Computed values

NiMnSc2O6 (R3) was studied in r2SCAN+U, where its ρ_calc equals 4.74 g/cm³ and its decomposition energy (negative if stable) equals 42 meV atom⁻¹.
Within DFT-r2SCAN, BaMn2Cr2F12 (Pn-3m) is found to have a ρ_calc of 3.71 g/cm³ and a cohesion energy of 4.75 eV atom⁻¹.
BaMn3Se4 (P-43m) was studied in DFT-r2SCAN, where its ρ_calc equals 4.34 g/cm³, its decomposition energy (negative if stable) equals 189 meV atom⁻¹ and its cohesion energy equals 3.85 eV atom⁻¹.
Cu3ZnO4 (Cm) was studied in DFT-r2SCAN, where its ρ_calc equals 6.04 g/cm³, its decomposition energy (negative if stable) equals 34 meV atom⁻¹ and its cohesion energy equals 4.02 eV atom⁻¹.
Within DFT-r2SCAN, Ti3W4C5 (R-3m) is found to have a ρ_calc of 11.60 g/cm³, a decomposition energy (negative if stable) of 4 meV atom⁻¹, a cohesion energy of 7.57 eV atom⁻¹ and a N(EF) of 0.28 per eV per atom.
Nb4Mn6ZnGa (P-3m1) was studied in DFT-PBEsol, where its ρ_calc equals 8.79 g/cm³, its decomposition energy (negative if stable) equals 44 meV atom⁻¹ and its N(EF) equals 1.28 per eV per atom.
FePSe (P21/c) was studied in DFT-r2SCAN, where its ρ_calc equals 6.31 g/cm³, its decomposition energy (negative if stable) equals 3 meV atom⁻¹ and its cohesion energy equals 3.91 eV atom⁻¹. As measured, it has a density of 6.2 g/cm³ (arsenopyrite type, 298 K, X-ray density).
ZrMo2N4 (P-31m) was studied in DFT-r2SCAN, where its ρ_calc equals 7.08 g/cm³, its decomposition energy (negative if stable) equals -39 meV atom⁻¹, its cohesion energy equals 6.17 eV atom⁻¹ and its N(EF) equals 0.02 per eV per atom.